First-principles data

According to r2SCAN+rVV10, Y8Te3Se3S (R-3m, no. 166) has an Y 4d projected DOS at the Fermi level (states/eV per Y atom) of 0.53, a Te 5s projected DOS at the Fermi level (states/eV per Te atom) of 0.006, a Te 5p projected DOS at the Fermi level (states/eV per Te atom) of 0.045, a Se 4p projected DOS at the Fermi level (states/eV per Se atom) of 0.039 and a S 3p projected DOS at the Fermi level (states/eV per S atom) of 0.032.
At the r2SCAN meta-GGA level, Ca3AgAl3Si2 (P-62m, no. 189) shows a Ca 3d projected DOS at the Fermi level (states/eV per Ca atom) of 0.12, an Ag 4d projected DOS at the Fermi level (states/eV per Ag atom) of 0.069, an Al 3p projected DOS at the Fermi level (states/eV per Al atom) of 0.17 and a Si 3p projected DOS at the Fermi level (states/eV per Si atom) of 0.15.
At the r2SCAN meta-GGA level, Ba3Ni3Ga8 (Immm, no. 71) shows a Ba 5d projected DOS at the Fermi level (states/eV per Ba atom) of 0.32, a Ni 3d projected DOS at the Fermi level (states/eV per Ni atom) of 0.40, a Ga 4s projected DOS at the Fermi level (states/eV per Ga atom) of 0.037 and a Ga 4p projected DOS at the Fermi level (states/eV per Ga atom) of 0.26.
According to r2SCAN meta-GGA, MgTa5C6 (C2/m, no. 12) has a Ta 5d projected DOS at the Fermi level (states/eV per Ta atom) of 0.35 and a C 2p projected DOS at the Fermi level (states/eV per C atom) of 0.14.